α-cristobalite SiO2(101) slab bearing 4.9 single silanols (≡Si-OH) per square nanometer of surface, band of the C-C stretch of CH3 bonded to C (mixed with the wag of CH2 bonded to C and Si; one mode per cell) at the reacting site after the step O-H* + Si(nPr)Cl3 → O-Si(nPr)Cl2* + HCl, cell covering 1.6 square nanometres by r²SCAN+rVV10 (remark: the product may have lower forms) → mean length of the stretching bonds 1.523 Å, Cartesian force constant between the bond's two atoms (along the bond) 18.4 eV/Å², share of the named motion in the band 57 %
H-saturated Si(100)-2×1 (two H per dimer, one on each Si), band of the Si-H stretch of SiH bonded to three Si (2 modes per cell) at the reacting site after the step Si-H* + RuCp2 → Si-Ru(C5H5)* + CpH, cell covering 1.2 square nanometres by DFT (PBEsol) (remark: the product may have lower forms) → mean length of the stretching bonds 1.510 Å
β-Si3N4(0001) with 6.0 NH2/nm² and 6.0 NH/nm², band of the N-H stretch of NH bonded to two Si (one mode per cell) at the reacting site before the step N-HfCl3* + NH3 → N-HfCl2(NH2)* + HCl (earlier: HfCl4 binds at N-H and loses Cl as HCl), cell covering 1.5 square nanometres by r²SCAN+rVV10 → mean length of the stretching bonds 1.014 Å, Cartesian force constant between the bond's two atoms (along the bond) 40.6 eV/Å²
hydroxylated m-HfO2(-111) with 2.3 terminal and 2.3 bridging OH groups per nm², band of the O-H stretch of hydrogen-bonded OH bonded to two Hf (one mode per cell) at the reacting site before the step OH* + CF3COOH → O2CCF3* + H2O, cell covering 1.3 square nanometres by r²SCAN+rVV10 → mean length of the stretching bonds 0.997 Å, Cartesian force constant between the bond's two atoms (along the bond) 34.0 eV/Å², hydrogen-bond length from H to O 1.73 Å
hydroxylated α-Al2O3(0001), with 15.3 bridging OH per nm², band of the O-H stretch of OH bonded to two Al (the higher in wavenumber of 2 such; 3 modes per cell) at the reacting site before the step O-H* + MoF6 → O-MoF5* + HF, 1.4 nm² cell by rev-vdW-DF2 → mean length of the stretching bonds 0.968 Å